DFT results

formula	space group	case	method	remark	result
rhombohedral MgAl2Se4	R-3m	Al interstitial, growth conditions giving the lowest defect formation energy	r²SCAN+rVV10 with HSE06 band edges	further charges may be stable	defect formation energy with EF halfway between the VBM and CBM 1.12 eV
trigonal ordered Cd0.2Zn0.8S	P3m1	S interstitial, growth conditions giving the lowest defect formation energy	r²SCAN with HSE06 band edges	further charges may be stable	defect formation energy with EF halfway between the VBM and CBM 1.76 eV
orthorhombic Ba2Y(CO3)2F3	Pbcn	Y-site Zr	r²SCAN with HSE06 band edges	-	PL band width W(300 K) for hole capture by the 0 state 0.79 eV
Ca4P2Te	I-42d	(100) surface, ending in half a plane of Te over 2 Ca, from the bulk band edges	r²SCAN+rVV10	-	electron affinity 2.27 eV
orthorhombic PtOF2	Pca21	F monovacancy, 4a position with (x, y, z) = (0.15, 0.38, 0.12)	r²SCAN+rVV10 with HSE06 band edges	further charges may be stable	number of unpaired electrons (q = 0) 1
orthorhombic ErGa (110) surface	Cmcm	Er-terminated, with Ga beneath	DFT-r2SCAN	-	surface energy σ 1.65 J m-2
rhombohedral Ag3BiS3 (11-20) surface	R3c	Ag-terminated, with AgS2 beneath, from the bulk band edges	DFT-r2SCAN	-	electron affinity 3.96 eV
Gd6IrO12	R-3	(11-20) surface, ending in Gd over O, from the bulk band edges	DFT-r2SCAN	-	ionization energy 3.97 eV
tetragonal Zr3GeO8	I-42m	Zr-site Nb, 2a position with (x, y, z) = (0, 0, 0)	DD-RSH-CAM	-	PL band width W(300 K) for hole capture by the 0 state 0.64 eV
rhombohedral germanium telluride	-	Ge-site Sc, growth conditions giving the lowest defect formation energy	r²SCAN+rVV10 with HSE06 band edges	further charges may be stable	E_f(q = +1, EF = E_VBM) 0.54 eV; E_f(q = 0, EF = E_VBM) 1.27 eV
orthorhombic GeAsSe	Pnna	Ge monovacancy, Wyckoff position 4c at (0.25, 0, 0.23)	r²SCAN+rVV10 with HSE06 band edges	further charges may be stable	number of unpaired electrons (q = +1) 1; number of unpaired electrons (q = 0) 0.00; number of unpaired electrons (q = -1) 1; number of unpaired electrons (q = -2) 0.00
ScxY1−xN (x = 0.492)	Fm-3m	randomly mixed alloy	DFT-r2SCAN	-	enthalpy of mixing 66.1 meV/atom; mixing enthalpy interaction parameter 0.529 eV per shared site; D_calc 5.16 g/cm^3; relative volume deviation from Vegard's law 0.8 %
monoclinic ordered AgBSe0.5S1.5	C2	Se-site F	DFT-HSE06	-	(0/+) defect level above the top of the valence band 1.62 eV; (0/+) defect level below the bottom of the conduction band 1.13 eV; (-/0) defect level above the top of the valence band 1.74 eV; (-/0) defect level below the bottom of the conduction band 1.01 eV
hexagonal Sc3AgAl3Si2 (10-10) surface	P-62m	ScAgAl-terminated, with Al beneath	DFT-r2SCAN	-	work function φ 3.91 eV
orthorhombic K3NbSe4	Pnma	Se-site As, Wyckoff position 4c at (0.48, 0.25, 0.08)	r²SCAN+rVV10 with HSE06 band edges	further charges may be stable	(-/0) defect level above the top of the valence band 1.49 eV; (-/0) defect level below the bottom of the conduction band 1.17 eV
orthorhombic LaCuZr2N4 (100) surface	Cmcm	LaCuZr2N4-terminated, with LaCuZr2N4 beneath, from the bulk band edges	DFT-r2SCAN	-	electron affinity 2.99 eV
rutile titanium dioxide	P42/mnm	interstitial Si atom	r²SCAN with HSE06 band edges	further charges may be stable	number of unpaired electrons (q = +4) 0.00; number of unpaired electrons (q = +3) 1
Sn2PoSe6	C2/m	-	r²SCAN+rVV10	-	calculated monolayer band gap 1.14 eV; calculated Eg,dir (monolayer) 1.47 eV; calculated SOC-included band gap Eg of the monolayer 0.91 eV
tetragonal Sr2MnTeO6 (001) surface	I4/m	terminated by half a layer of Sr, with O beneath, from the bulk band edges	r²SCAN+U	-	ionization energy 3.14 eV
zincospiroffite (Zn2Te3O8)	-	O interstitial, growth conditions giving the lowest defect formation energy	r²SCAN with HSE06 band edges	further charges may be stable	defect formation energy with EF halfway between the VBM and CBM 1.16 eV
monoclinic IGZO	P2/m	interstitial H atom neighboring O-site N, ordered mixed crystal	DFT-HSE06	-	binding energy (N_O^{-} + H_i^{+} -> (N_O–H_i)^{0}, energy released on pairing) 1.43 eV
orthorhombic BaSbO(BO3)	Pnma	B-site Si	DFT-HSE06	-	(0/+) defect level above the top of the valence band 2.75 eV; (0/+) defect level below the bottom of the conduction band 2.08 eV; (-/0) defect level above the top of the valence band 4.62 eV; (-/0) defect level below the bottom of the conduction band 0.21 eV
corundum (alumina)	-	interstitial H atom neighboring Al-site Zn	DFT-r2SCAN	-	metastable (-/0) defect level above the top of the valence band 5.82 eV; metastable (2-/-) defect level above the top of the valence band 4.55 eV
tetragonal ordered Mg0.4Zn0.6Se0.2S0.8	I-4m2	Zn monovacancy, 2a position with (x, y, z) = (0, 0, 0)	DFT-HSE06	further charges may be stable	(2+/4+) defect level above the top of the valence band 0.05 eV; (2+/4+) defect level below the bottom of the conduction band 3.48 eV; (0/2+) defect level above the top of the valence band 0.84 eV; (0/2+) defect level below the bottom of the conduction band 2.69 eV; (2-/0) defect level above the top of the valence band 1.29 eV; (2-/0) defect level below the bottom of the conduction band 2.24 eV
Na4P4O8N4H4·2H2O	C2/c	(10-1) surface, ending in H over H, NaO and O, from the bulk band edges	DFT-HSE06	-	electron affinity 0.62 eV
LaRhO3	Pnma	N on O's site, site 8d at 0.2 0.55 0.7, in the growth that favours it most	r²SCAN with HSE06 band edges	-	E_f(q = +1, EF = E_VBM) 1.85 eV; E_f(q = 0, EF = E_VBM) 2.63 eV; E_f(q = -1, EF = E_VBM) 4.19 eV
KAl2Br7	P21/c	(001) surface, ending in Br (out of KBr3) over AlBr, Br, KBr2 (out of KBr3) and Br, from the bulk band edges	r²SCAN+rVV10	-	ionization energy 7.62 eV
monoclinic ordered Mg0.5Cd0.5Te (010) surface	Cm	MgCdTe2-terminated, with MgCdTe2 beneath	r²SCAN+rVV10	-	outward relaxation of surface Te atoms relative to the slab center 0.22 angstrom; outward relaxation of surface Mg atoms relative to the slab center -0.53 angstrom; outward relaxation of surface Cd atoms relative to the slab center -0.59 angstrom
monoclinic ordered AgAlSe1.5S0.5	C2	Se on the Al site, growth conditions giving the lowest defect formation energy	r²SCAN with HSE06 band edges	-	defect formation energy with EF halfway between the VBM and CBM 1.93 eV
FeSnF4	P-1	(101) surface, ending in SnF over F, from the bulk band edges	r²SCAN+U	-	ionization energy 4.86 eV
monoclinic HfVTe4	P2/m	-	r²SCAN+rVV10	-	V/N 28.1 Å³ per atom
beta-silicon nitride	-	Si-site Hf neighboring Si-site B	DFT-HSE06	some electrons of B_Si–Hf_Si(-2) may be the host's own	magnetic moment (q = -2) 1 Bohr magnetons